r2SCAN+rVV10 gives a-(ZrO2)0.773(SrO)0.196(La2O3)0.031 (remark: a learned potential made the glass) a mass density of 5.213 g/cm^3, a Young's modulus of 107.396 GPa, an average cation coordination number of 6.377, a mean bond length of 2.240 Å and a formation energy of -3.624 eV atom⁻¹.